{"formula": "amorphous SiO2 surface bearing 4.1 OH groups per nm²", "case": "bis(ethylbenzene)molybdenum adsorbed on a full inhibitor layer of acetic acid (bound by AcOH + OH* → C2H3O2* + H2O; 3.4 per nm²), 1.45 nm² cell", "xc": "transition-state theory on HSE06-D3(BJ)//r2SCAN+rVV10", "remark": "not checked against measurements; one patch of a glass that a learned potential made; the slab has a lower form; with estimated vibrations", "Arrhenius activation energy of molecular desorption (250 °C) [eV]": 0.63, "log10 of the rate constant of molecular desorption in s⁻¹ (150 °C)": 11.0, "log10 of the rate constant of molecular desorption in s⁻¹ (250 °C)": 12.4}
{"formula": "B2 YMg", "sg": "Pm-3m", "case": "r2SCAN structure", "xc": "LAK", "product ρλ of resistivity and mean free path (constant mean free path) [×10⁻¹⁶ Ω m²]": 12.5}
{"formula": "CH3N* → CH3* + N* on Mo(321)", "xc": "RPBE//rev-vdW-DF2", "activation barrier from the adsorbed reactant [eV]": 1.67}
{"formula": "diffusion of the Sc self-interstitial along the coincidence interface of Al3Sc(111) with O-terminated α-quartz SiO2(0001)", "case": "matched at 3:4 surface cells, rotated by 30°, SiO2 strained by 1.7% and 1.7%", "xc": "r²SCAN", "remark": "this method missed its lab check; an idealized interface; metastable, as the host can rebuild around the defect; the defect's lowest form includes an antisite, and might come apart; a lower structure may exist", "segregation energy from the same defect in bulk Al3Sc (negative if bound) [eV]": -4.41}